Simulation summary

With r2SCAN+U, we obtain for BaMo$_2$O$_4$ (P2$_1$/m, no. 11) a largest atomic moment of 1.72 μB and a magnetisation of 0.00 T. Calculations on CuVO$_2$ (C2/c, no. 15) with r2SCAN+U yield a volume of 11.2 Å³/atom. Calculations on SeBr$_3$Cl (I$\bar{4}$3m, no. 217) with r2SCAN+D4 yield a volume of 30.3 Å³/atom. With hybrid DFT (HSE06), we obtain for CuZn$_2$AlTe$_4$ (I$\bar{4}$, no. 82) a calculated band gap of 2.04 eV. With DFT-PBEsol, we obtain for ordered In$_{0.5}$Ga$_{0.5}$Te (I4/mcm, no. 140) a net magnetic moment of 0.00 μB/atom. With hybrid DFT (HSE06), we obtain for (HBr)$_2$(SBr$_2$) (C2, no. 5) a calculated band gap of 3.03 eV. Calculations on UPtSb (Imm2, no. 44) with DFT-PBE yield a formation energy of -0.50 eV/atom. Calculations on CaMnInO$_4$ (C2, no. 5) with r2SCAN+U+rVV10 yield a density of 5.56 g/cm³ and an energy above competing phases of 28 meV/atom. Calculations on ZrIrP (Imm2, no. 44) with DFT (r2SCAN) yield a volume of 16.2 Å³/atom. Calculations on GdBiSe$_3$ (R3m, no. 160) with r2SCAN+rVV10 yield a formation energy of -1.25 eV/atom. Calculations on Bi2Ge5As2Te11 (R3m) with r2SCAN+rVV10 yield a density of 6.73 g/cm³, an energy above competing phases of 49 meV/atom and a cohesive energy of 3.02 eV/atom. Calculations on ordered CsGe$_{0.5}$Si$_{0.5}$ (C2, no. 5) with DFT (r2SCAN) yield a volume of 40.4 Å³/atom. With DFT (r2SCAN), we obtain for Mg$_2$AlB$_2$ (P$\bar{6}$m2, no. 187) a density of 2.41 g/cm³, an energy above competing phases of 38 meV/atom, a cohesive energy of 3.96 eV/atom and a states at Fermi level of 0.24 per eV per atom. With DFT (r2SCAN), we obtain for CuNiGaO$_4$ (Imma, no. 74) (remark: the magnetic order is undecided) a net magnetic moment of 0.00 μB/atom. Calculations on Mg$_2$SiO$_4$ (Imma, no. 74) with DFT (r2SCAN) yield a formation energy of -2.92 eV/atom. In the lab, Mg2SiO4 (Pnma) shows a formation enthalpy of -520.02 kcal/mol (298.15 K). Calculations on Mn8FeH (I4/mmm) with DFT (r2SCAN) yield a formation energy of 0.03 eV/atom.